Relaxed structures from a DFT study of Ga on As's site near the interface of Al2O3 on In0.5Ga0.5As(110)

They can include metastable forms and reference structures, such as a clean host or a free molecule. Learned potentials proposed many of the starting structures, and made any amorphous part.

A periodic cell (Al60As53Ga31H4In24O90), relaxed in r2SCAN:
262
Lattice="11.849 0 0 0 12.4576 0 0.4713 -0.3127 30.4117" pbc="T T T"
As 1.613 4.101 0.106
As 7.338 8.274 0.145
As 1.587 8.206 0.163
As 1.581 12.393 0.313
As 7.83 4.178 0.445
Ga 3.053 6.162 0.459
Ga 9.066 1.93 0.631
Ga 8.887 6.492 0.663
Ga 8.902 10.059 0.704
Ga 2.706 2.056 0.824
Ga 2.701 10.263 0.801
As 7.71 12.304 0.771
H 8.501 12.32 2.062
In 0.184 4.094 2.321
In 0.243 8.19 2.42
In 6.022 8.165 2.428
In 6.074 4.122 2.461
As 4.393 6.118 2.547
As 10.413 6.171 2.55
In 0.114 12.305 2.493
As 10.457 1.993 2.62
As 4.413 2.068 2.57
As 4.366 10.205 2.589
As 10.396 10.195 2.629
In 5.801 12.349 2.649
As 1.651 4.038 4.535
Ga 8.949 1.933 4.613
Ga 3.017 1.97 4.644
As 7.612 4.018 4.583
Ga 3.083 6.073 4.628
Ga 8.983 6.1 4.607
As 1.701 8.139 4.596
As 7.577 8.151 4.56
Ga 8.936 10.223 4.633
As 1.686 12.311 4.605
As 7.552 12.313 4.625
Ga 3.028 10.223 4.678
In 11.906 3.976 6.622
In 11.903 8.121 6.636
As 4.383 1.907 6.703
As 10.315 1.889 6.665
In 6.004 3.971 6.669
As 4.402 6.036 6.703
As 10.308 6.048 6.687
In 5.999 8.111 6.668
As 4.406 10.193 6.716
As 10.309 10.203 6.678
In 5.981 12.286 6.723
In 11.916 12.275 6.673
Ga 8.947 1.856 8.729
As 1.621 3.941 8.73
Ga 3.002 6.007 8.744
As 1.637 8.082 8.722
Ga 8.943 10.167 8.741
Ga 2.987 1.873 8.76
As 7.587 3.929 8.755
Ga 8.944 6.011 8.766
As 7.583 8.086 8.759
Ga 3 10.154 8.758
As 1.643 12.238 8.765
As 7.579 12.243 8.781
As 4.346 1.831 10.824
As 10.301 1.816 10.787
In 5.955 3.892 10.814
In 11.903 3.897 10.846
As 4.373 5.97 10.797
As 10.294 5.97 10.845
In 5.974 8.04 10.842
In 11.901 8.045 10.812
As 4.371 10.107 10.808
As 10.298 10.123 10.797
In 5.92 12.209 10.818
In 11.91 12.197 10.867
Ga 8.863 1.759 12.792
Ga 8.857 10.127 12.802
Ga 3.03 1.808 12.931
As 1.64 3.865 12.926
As 7.516 3.863 12.918
Ga 3.03 5.92 12.867
Ga 8.871 5.934 12.887
As 1.658 8 12.872
Ga 3.046 10.063 12.893
As 1.702 12.154 12.929
As 7.479 12.162 12.901
As 7.527 8.013 12.956
As 10.406 1.774 14.72
In 11.772 7.981 14.835
As 10.269 10.095 14.784
As 10.285 5.843 14.911
As 4.459 1.731 14.994
In 5.896 3.891 15.008
As 4.216 5.918 15.033
As 4.37 10 14.992
In 11.91 12.119 14.975
In 12.002 3.832 15.13
In 5.941 7.91 15.082
In 6.019 12.085 15.112
Ga 8.839 1.498 16.484
Ga 2.669 9.793 16.789
Ga 8.973 10.165 16.84
As 7.837 3.735 16.921
Ga 2.389 6.097 16.854
Ga 2.97 1.786 16.96
Ga 9.025 5.943 17.021
As 1.762 12.095 17.006
As 0.989 8.063 17.136
As 7.59 7.967 17.208
Ga 1.59 3.747 17.291
As 7.541 12.138 17.284
H 7.081 3.506 18.205
O 3.607 6.697 18.237
H 3.494 9.416 18.192
O 10.366 10.237 18.264
O 12.118 3.389 18.765
O 9.975 5.594 18.905
O 10.694 0.831 18.997
O 3.603 1.374 19.011
O 5.078 4.148 19.164
Al 11.045 11.623 19.178
Al 2.245 0.169 19.358
Al 3.908 5.412 19.366
Al 3.902 8.048 19.351
Al 11.397 4.769 19.502
Al 7.123 8.556 19.636
O 5.315 9.151 19.583
Al 9.829 9.285 19.69
O 8.113 10.004 19.66
O 0.813 11.279 19.818
O 8.877 7.815 19.88
Al 11.475 2.06 19.953
Al 4.089 2.762 19.983
O 6.339 11.675 20.129
O 2.855 4.221 20.197
O 3.284 11.261 20.221
Al 8.998 6.176 20.28
O 2.323 8.418 20.315
O 1.302 1.389 20.361
O 4.597 6.695 20.414
Al 4.957 10.678 20.4
O 6.023 2.411 20.51
Al 6.296 4.126 20.459
O 7.378 5.51 20.52
O 0.716 5.782 20.488
Al 1.922 10.154 20.529
O 11.354 8.685 20.657
O 10.118 10.918 20.748
Al 6.367 0.777 20.836
O 10.719 3.687 20.778
Al 8.164 11.297 20.791
Al 0.843 7.528 20.923
O 8.117 0.63 21.12
O 6.804 8.054 21.419
Al 1.801 4.692 21.52
Al 5.929 6.485 21.575
O 10.806 1.32 21.708
O 3.634 2.334 21.728
Al 1.978 1.869 21.877
O 5.478 4.671 21.933
O 9.848 6.059 21.899
Al 11.241 10.098 21.953
O 5.238 0.494 22.109
Al 9.13 1.514 22.203
O 1.257 10.039 22.167
O 5.046 10.255 22.157
Al 10.143 4.316 22.323
O 7.824 10.59 22.421
O 1.175 3.302 22.503
Al 6.541 9.344 22.591
O 8.735 3.221 22.661
O 2.693 5.547 22.748
O 0.616 7.181 22.723
O 1.507 0.592 23.028
Al 4.869 2.066 23.046
Al 10.673 7.281 23.018
Al 11.557 0.529 23.077
O 5.209 6.751 23.157
O 10.473 9.008 23.16
O 11.106 11.354 23.306
Al 4.797 11.679 23.276
Al 4.408 5.151 23.385
O 8.999 0.552 23.709
O 11.154 4.478 23.748
Al 2.011 9.763 23.735
O 6.473 2.033 23.939
Al 2.014 6.723 23.939
O 2.93 8.281 23.866
Al 8.004 11.511 23.975
O 4.339 3.53 24.088
O 4.138 0.827 24.213
Al 7.61 3.364 24.154
O 6.204 8.83 24.221
O 3.267 10.972 24.174
O 6.295 11.766 24.214
Al 0.508 3.101 24.324
O 11.25 1.654 24.4
Al 4.574 7.773 24.427
Al 2.402 0.68 24.56
O 10.182 6.832 24.641
Al 10.76 10.144 24.596
O 6.935 4.832 24.676
O 3.67 6.13 24.94
O 0.741 9.784 24.926
O 2.117 2.362 24.98
O 8.906 10.376 24.965
Al 9.566 1.375 25.232
Al 6.015 0.729 25.318
Al 11.282 5.439 25.285
O 8.861 3.007 25.371
O 0.959 6.494 25.409
Al 3.75 2.909 25.62
O 12.142 3.945 25.884
Al 6.602 8.602 25.935
O 7.755 0.534 25.966
Al 3.374 11.109 26.004
O 2.124 -0.099 26.097
O 7.569 7.1 26.086
Al 9.319 7.129 26.173
O 4.863 8.292 26.153
Al 6.893 5.405 26.308
O 4.977 11.575 26.345
O 5.047 1.896 26.384
O 10.811 10.405 26.374
Al 3.831 5.713 26.676
O 3.036 4.095 26.779
O 10.237 5.738 26.771
Al 0.687 10.035 26.781
Al 9.029 10.194 26.792
O 10.125 1.496 26.892
O 2.558 9.803 26.854
O 7.18 9.916 26.954
O 5.424 5.544 27.114
Al 9.026 3.138 27.169
Al 1.226 6.913 27.166
Al 1.365 3.758 27.299
O 9.488 8.464 27.301
O 7.779 4.404 27.497
O 2.943 7.063 27.455
Al 3.777 8.663 27.546
O 12.182 8.367 27.591
Al 7.965 0.426 27.732
Al 5.803 10.829 27.729
O 0.981 2.046 27.822
Al 1.804 0.395 27.876
O 0.779 5.371 27.971
O 0.525 11.539 27.968
O 9.12 11.553 27.991
Al 5 1.308 28.13
O 6.329 -0.026 28.328
O 3.432 0.656 28.335
Al 11.125 1.933 28.255
O 8.069 2.078 28.268
O 10.446 3.587 28.323
Al 10.892 5.292 28.363
O 4.774 9.68 28.516
Al 10.702 8.329 28.638
Al 10.759 11.554 28.81
Al 6.988 3.412 28.861
O 5.463 2.68 29.05
O 10.531 6.682 29.363
O 10.722 0.787 29.515
O 10.603 9.883 29.507
H 4.588 5.866 29.718

A periodic cell (Al60As53Ga31H4In24O90, charge +1, net moment 1 μB), relaxed in r2SCAN:
262
Lattice="11.849 0 0 0 12.4576 0 0.4713 -0.3127 30.4117" pbc="T T T"
As 1.619 4.116 0.119
As 1.594 8.22 0.167
As 7.335 8.28 0.155
As 1.593 12.415 0.313
As 7.824 4.181 0.442
Ga 3.059 6.177 0.466
Ga 9.061 1.935 0.637
Ga 8.882 6.495 0.666
Ga 8.9 10.062 0.713
Ga 2.716 2.076 0.84
Ga 2.705 10.281 0.803
As 7.708 12.309 0.779
H 8.504 12.325 2.068
In 0.186 4.108 2.331
In 0.245 8.203 2.419
In 6.024 8.181 2.436
In 6.081 4.137 2.466
In 0.121 12.323 2.489
As 10.46 2.007 2.626
As 4.421 2.086 2.59
As 4.399 6.133 2.558
As 10.415 6.184 2.554
As 4.37 10.223 2.595
As 10.403 10.211 2.633
In 5.806 12.365 2.656
As 1.657 4.057 4.549
Ga 8.957 1.953 4.62
As 7.622 4.039 4.591
Ga 3.088 6.091 4.635
Ga 8.991 6.12 4.612
As 1.709 8.157 4.597
As 7.587 8.172 4.565
Ga 8.945 10.244 4.636
As 1.693 12.332 4.608
As 7.56 12.334 4.634
Ga 3.023 1.989 4.657
Ga 3.033 10.243 4.68
In 11.916 3.999 6.635
In 11.914 8.145 6.632
As 4.393 1.93 6.72
As 10.326 1.913 6.681
In 6.013 3.994 6.67
As 4.412 6.059 6.713
As 10.321 6.072 6.695
In 6.008 8.134 6.666
As 4.417 10.217 6.72
As 10.32 10.227 6.683
In 5.991 12.31 6.728
In 11.926 12.299 6.67
Ga 8.957 1.883 8.74
Ga 3.016 6.039 8.75
As 1.653 8.113 8.722
Ga 8.956 10.194 8.739
Ga 3 1.897 8.772
As 1.638 3.968 8.75
As 7.598 3.955 8.764
Ga 8.955 6.036 8.764
As 7.599 8.112 8.759
Ga 3.019 10.185 8.758
As 1.656 12.264 8.768
As 7.594 12.27 8.79
As 10.315 1.844 10.813
As 4.359 1.859 10.846
In 5.971 3.917 10.817
As 4.394 6 10.806
In 5.991 8.072 10.832
In 11.913 8.078 10.798
As 4.396 10.143 10.812
As 10.309 10.152 10.802
In 5.948 12.248 10.828
In 11.911 3.924 10.853
As 10.309 5.999 10.853
In 11.924 12.223 10.86
Ga 8.895 1.806 12.825
Ga 8.868 10.164 12.798
As 1.699 3.891 12.93
As 7.526 3.893 12.937
Ga 3.061 5.972 12.87
Ga 8.87 5.963 12.869
As 1.674 8.034 12.863
Ga 3.071 10.091 12.885
As 1.716 12.173 12.928
As 7.505 12.208 12.923
Ga 3.063 1.803 12.959
As 7.539 8.045 12.954
As 10.448 1.815 14.794
In 11.78 8.063 14.805
As 10.258 10.152 14.792
As 10.254 5.95 14.935
As 4.48 1.743 15.032
In 5.918 3.901 15.033
In 11.945 3.974 14.998
As 4.242 5.939 15.042
As 4.39 10.024 14.988
In 11.936 12.139 14.969
In 5.966 7.943 15.082
In 6.051 12.103 15.133
Ga 8.878 1.514 16.561
Ga 2.365 6.166 16.761
Ga 2.689 9.787 16.77
As 7.851 3.751 16.948
Ga 8.976 10.179 16.859
Ga 2.978 1.733 16.977
As 1.757 12.07 17.012
Ga 9.014 5.962 17.063
As 0.961 8.098 17.124
As 7.587 7.985 17.216
Ga 1.536 3.689 17.281
As 7.553 12.155 17.313
H 7.099 3.542 18.237
H 3.511 9.37 18.158
O 3.497 6.638 18.26
O 10.364 10.232 18.274
O 12.073 3.393 18.715
O 9.957 5.602 18.913
O 10.681 0.831 18.984
O 3.573 1.386 18.978
O 5.059 4.142 19.157
Al 11.024 11.621 19.198
Al 3.872 8.034 19.335
Al 2.218 0.161 19.363
Al 3.902 5.405 19.406
Al 11.378 4.772 19.5
Al 7.103 8.561 19.644
O 5.29 9.142 19.576
Al 9.815 9.281 19.699
O 8.102 10.005 19.661
O 0.8 11.29 19.825
O 8.859 7.814 19.884
Al 11.449 2.052 19.963
Al 4.082 2.751 19.983
O 6.32 11.666 20.129
O 2.82 4.205 20.167
O 3.269 11.258 20.209
O 1.287 1.404 20.348
Al 8.981 6.178 20.296
O 2.305 8.419 20.302
O 4.599 6.703 20.396
Al 4.94 10.667 20.403
O 6.001 2.399 20.491
Al 6.285 4.115 20.454
O 7.363 5.504 20.522
O 0.705 5.779 20.473
Al 1.906 10.153 20.535
O 11.344 8.683 20.652
Al 6.351 0.767 20.841
O 10.724 3.678 20.771
O 10.107 10.915 20.754
Al 8.145 11.291 20.8
Al 0.83 7.525 20.927
O 8.1 0.624 21.119
O 6.788 8.054 21.42
Al 1.784 4.686 21.515
Al 5.919 6.482 21.575
O 10.789 1.309 21.7
O 3.617 2.328 21.716
Al 1.96 1.867 21.877
O 5.447 4.668 21.912
O 9.841 6.046 21.899
Al 11.227 10.089 21.963
O 5.212 0.486 22.102
Al 9.112 1.504 22.208
O 1.243 10.029 22.17
O 5.027 10.247 22.157
Al 10.136 4.303 22.325
O 7.811 10.584 22.425
O 1.159 3.3 22.497
Al 6.525 9.341 22.598
O 8.724 3.214 22.654
O 2.685 5.545 22.73
O 0.602 7.168 22.718
O 1.489 0.585 23.017
Al 4.85 2.056 23.049
Al 10.662 7.269 23.028
Al 11.538 0.52 23.077
O 5.197 6.743 23.153
O 10.459 8.996 23.161
O 11.094 11.344 23.309
Al 4.776 11.672 23.278
Al 4.395 5.144 23.385
O 8.99 0.542 23.709
O 11.144 4.471 23.748
Al 1.997 9.754 23.743
O 6.46 2.022 23.928
Al 2.004 6.712 23.939
O 2.917 8.271 23.861
Al 7.99 11.505 23.987
O 4.321 3.521 24.079
O 4.118 0.819 24.209
Al 7.595 3.353 24.154
O 6.188 8.821 24.223
O 3.249 10.966 24.176
O 6.279 11.761 24.205
Al 0.494 3.094 24.329
O 11.234 1.65 24.394
Al 4.561 7.766 24.427
Al 2.381 0.67 24.556
O 10.166 6.82 24.645
Al 10.746 10.133 24.602
O 6.915 4.822 24.666
O 3.653 6.118 24.932
O 0.724 9.769 24.928
O 2.102 2.355 24.969
O 8.894 10.365 24.967
Al 9.553 1.367 25.235
Al 5.998 0.713 25.323
Al 11.268 5.43 25.291
O 8.846 2.999 25.369
O 0.946 6.484 25.407
Al 3.735 2.9 25.617
O 12.126 3.935 25.887
Al 6.587 8.592 25.939
O 7.744 0.519 25.961
Al 3.36 11.11 26.01
O 2.101 -0.106 26.094
O 7.555 7.09 26.085
Al 9.304 7.121 26.18
O 4.848 8.279 26.153
Al 6.878 5.395 26.301
O 4.969 11.573 26.336
O 5.037 1.892 26.379
O 10.798 10.401 26.378
Al 3.814 5.705 26.673
O 3.019 4.086 26.774
O 10.225 5.731 26.777
Al 0.674 10.029 26.786
Al 9.015 10.187 26.797
O 10.114 1.491 26.892
O 2.545 9.798 26.852
O 7.166 9.909 26.952
O 5.407 5.53 27.104
Al 9.014 3.134 27.169
Al 1.211 6.906 27.166
Al 1.35 3.753 27.302
O 9.474 8.458 27.305
O 7.765 4.398 27.492
O 2.928 7.055 27.451
Al 3.762 8.656 27.546
O 12.168 8.36 27.594
Al 7.954 0.42 27.731
Al 5.791 10.825 27.726
O 0.969 2.042 27.829
Al 1.789 0.39 27.879
O 0.766 5.364 27.973
O 0.513 11.533 27.975
O 9.106 11.548 27.993
Al 4.988 1.304 28.127
O 6.316 -0.03 28.323
O 3.424 0.64 28.315
Al 11.112 1.928 28.258
O 8.054 2.074 28.264
O 10.432 3.582 28.326
Al 10.88 5.287 28.37
O 4.759 9.679 28.51
Al 10.689 8.325 28.642
Al 10.745 11.55 28.814
Al 6.973 3.409 28.859
O 5.449 2.675 29.051
O 10.522 6.677 29.369
O 10.711 0.783 29.519
O 10.593 9.879 29.511
H 4.601 5.88 29.732

A periodic cell (Al60As53Ga31H4In24O90, charge +2), relaxed in r2SCAN:
262
Lattice="11.849 0 0 0 12.4576 0 0.4713 -0.3127 30.4117" pbc="T T T"
As 1.638 4.128 0.097
As 1.605 8.234 0.148
As 7.334 8.279 0.144
As 1.613 12.439 0.295
As 7.825 4.176 0.434
Ga 3.071 6.194 0.447
Ga 9.059 1.928 0.636
Ga 8.88 6.492 0.659
Ga 8.9 10.054 0.71
Ga 2.743 2.098 0.827
Ga 2.718 10.296 0.775
As 7.71 12.305 0.773
H 8.512 12.32 2.059
In 0.194 4.12 2.304
In 0.253 8.215 2.398
In 6.026 8.195 2.421
In 6.09 4.153 2.457
As 4.407 6.146 2.539
As 10.424 6.195 2.539
In 0.131 12.338 2.465
As 10.47 2.019 2.614
As 4.434 2.103 2.587
As 4.377 10.239 2.577
As 10.415 10.224 2.62
In 5.813 12.379 2.646
As 1.667 4.076 4.526
As 7.604 8.194 4.543
Ga 3.031 2.011 4.644
Ga 8.969 1.974 4.605
As 7.638 4.061 4.578
Ga 3.095 6.111 4.609
Ga 9.005 6.142 4.594
As 1.72 8.178 4.575
Ga 8.957 10.268 4.619
As 1.705 12.353 4.586
As 7.573 12.356 4.622
Ga 3.042 10.265 4.657
In 11.928 4.026 6.608
In 6.024 8.163 6.634
In 11.926 8.175 6.605
In 11.94 12.329 6.644
As 10.341 1.941 6.668
As 4.41 1.959 6.708
In 6.03 4.021 6.65
As 4.431 6.086 6.68
As 10.338 6.1 6.678
As 4.434 10.246 6.698
As 10.336 10.258 6.667
In 6.006 12.339 6.71
Ga 8.978 1.918 8.725
As 1.656 4.003 8.726
As 7.618 3.988 8.748
Ga 3.032 6.071 8.702
Ga 8.973 6.07 8.739
As 1.676 8.148 8.691
As 7.622 8.148 8.728
Ga 3.037 10.224 8.728
Ga 8.973 10.234 8.717
As 1.679 12.303 8.741
Ga 3.018 1.936 8.753
As 7.611 12.309 8.777
As 4.372 1.904 10.848
As 10.345 1.885 10.801
In 5.992 3.95 10.794
In 11.941 3.964 10.828
As 4.424 6.041 10.752
As 10.334 6.035 10.829
In 6.005 8.124 10.781
In 11.928 8.119 10.752
As 4.423 10.196 10.786
As 10.339 10.202 10.778
In 5.975 12.302 10.816
In 11.955 12.269 10.826
Ga 8.949 1.859 12.822
Ga 3.05 6.006 12.766
Ga 8.896 6.01 12.835
As 1.703 8.086 12.821
Ga 8.909 10.224 12.769
As 1.694 3.943 12.934
As 7.557 3.934 12.917
As 7.59 8.104 12.881
Ga 3.109 10.14 12.853
As 1.749 12.216 12.906
As 7.544 12.268 12.914
Ga 3.07 1.864 12.953
In 11.788 8.128 14.732
As 10.519 1.908 14.8
As 10.268 10.208 14.793
As 4.403 5.974 14.869
As 10.243 6.035 14.918
In 11.952 12.189 14.918
In 11.994 4.143 15.046
In 6.08 8.037 15.019
As 4.443 10.074 14.963
As 4.504 1.779 15.053
In 6.032 3.87 15.061
In 6.114 12.153 15.13
Ga 2.768 6.691 16.472
Ga 8.96 1.508 16.56
Ga 2.757 9.864 16.748
Ga 8.991 10.181 16.871
As 7.926 3.752 16.975
As 1.748 12.085 17.013
Ga 3.1 1.661 17.052
Ga 9.034 5.985 17.063
As 1.006 8.126 17.06
Ga 1.265 3.271 17.232
As 7.6 7.998 17.213
As 7.597 12.18 17.326
H 3.525 9.348 18.136
O 3.534 6.61 18.208
H 7.148 3.558 18.252
O 10.383 10.18 18.277
O 12.009 3.301 18.76
O 9.966 5.584 18.926
O 10.682 0.779 18.999
O 3.597 1.34 19.006
O 5.069 4.109 19.145
Al 11.024 11.571 19.214
Al 3.879 8.011 19.343
Al 2.213 0.114 19.389
Al 3.916 5.375 19.383
Al 11.35 4.715 19.536
Al 7.102 8.546 19.65
O 5.287 9.121 19.573
Al 9.814 9.246 19.71
O 8.108 9.985 19.66
O 0.811 11.244 19.809
O 8.847 7.785 19.879
Al 11.412 1.978 20.037
Al 4.092 2.726 20.002
O 2.815 4.18 20.122
O 6.321 11.64 20.128
O 3.266 11.215 20.21
Al 8.978 6.153 20.308
O 2.299 8.372 20.282
O 1.283 1.357 20.365
O 4.588 6.673 20.377
Al 4.942 10.644 20.416
O 5.995 2.371 20.499
Al 6.29 4.087 20.455
O 7.359 5.481 20.518
O 0.702 5.729 20.463
Al 1.904 10.106 20.541
O 11.347 8.641 20.645
O 10.693 3.633 20.802
O 10.115 10.874 20.759
Al 8.142 11.264 20.81
Al 6.343 0.737 20.854
Al 0.824 7.476 20.936
O 8.094 0.596 21.132
O 6.776 8.029 21.414
Al 1.797 4.644 21.507
Al 5.908 6.455 21.572
O 10.774 1.261 21.717
O 3.607 2.317 21.722
Al 1.955 1.831 21.895
O 5.433 4.646 21.897
O 9.834 6.015 21.909
Al 11.228 10.045 21.975
O 5.184 0.451 22.095
Al 9.095 1.474 22.233
O 1.243 9.983 22.172
O 5.024 10.214 22.161
Al 10.118 4.274 22.355
O 7.81 10.55 22.428
O 1.147 3.27 22.485
Al 6.522 9.31 22.607
O 8.709 3.183 22.671
O 2.69 5.511 22.72
O 0.599 7.122 22.717
O 1.478 0.549 23.028
Al 10.662 7.228 23.045
Al 11.527 0.48 23.103
Al 4.841 2.021 23.059
O 5.188 6.718 23.146
O 10.456 8.954 23.162
O 11.091 11.301 23.314
Al 4.765 11.639 23.286
Al 4.399 5.114 23.392
O 8.992 0.501 23.72
O 11.14 4.439 23.764
Al 1.995 9.718 23.755
O 6.454 1.981 23.923
Al 2.006 6.672 23.942
O 2.913 8.235 23.858
Al 7.987 11.467 23.998
O 4.319 3.489 24.08
O 4.108 0.785 24.212
Al 7.576 3.32 24.171
O 6.185 8.786 24.227
O 3.244 10.932 24.184
O 6.275 11.73 24.197
Al 0.486 3.063 24.347
O 11.222 1.621 24.404
Al 4.558 7.736 24.431
Al 2.372 0.639 24.568
Al 10.74 10.092 24.61
O 6.889 4.791 24.666
O 10.163 6.785 24.658
O 3.652 6.083 24.93
O 0.715 9.727 24.931
O 2.099 2.328 24.962
O 8.888 10.32 24.969
Al 5.989 0.668 25.335
Al 9.535 1.333 25.252
Al 11.267 5.397 25.31
O 8.832 2.968 25.378
O 0.944 6.451 25.408
Al 3.731 2.874 25.623
O 12.125 3.902 25.905
Al 6.583 8.562 25.947
O 7.745 0.481 25.962
Al 3.358 11.089 26.024
O 2.089 -0.136 26.101
O 7.55 7.059 26.087
Al 9.298 7.09 26.192
O 4.843 8.25 26.157
Al 6.869 5.368 26.304
O 4.974 11.552 26.328
O 5.04 1.867 26.377
O 10.793 10.378 26.38
Al 3.808 5.676 26.677
O 3.014 4.058 26.777
O 10.218 5.7 26.788
Al 0.669 10.005 26.792
Al 9.011 10.158 26.804
O 10.105 1.465 26.903
O 2.541 9.771 26.854
O 7.162 9.882 26.955
O 5.4 5.502 27.109
Al 9.009 3.112 27.18
Al 1.206 6.883 27.168
Al 1.35 3.728 27.326
O 9.47 8.431 27.311
O 2.923 7.029 27.448
O 7.759 4.375 27.493
O 12.162 8.335 27.593
Al 3.756 8.63 27.551
Al 7.955 0.396 27.738
Al 5.79 10.802 27.727
O 0.97 2.013 27.839
Al 1.786 0.358 27.902
O 0.76 5.345 27.978
O 0.509 11.502 27.983
O 9.103 11.521 27.997
Al 4.991 1.281 28.128
O 6.315 -0.053 28.322
O 3.433 0.601 28.294
Al 11.112 1.902 28.263
O 8.043 2.052 28.266
O 10.431 3.555 28.334
Al 10.876 5.261 28.381
O 4.751 9.662 28.508
Al 10.687 8.303 28.647
Al 10.742 11.526 28.818
Al 6.964 3.389 28.862
O 5.44 2.652 29.059
O 10.521 6.657 29.375
O 10.709 0.759 29.524
O 10.593 9.857 29.514
H 4.615 5.897 29.714
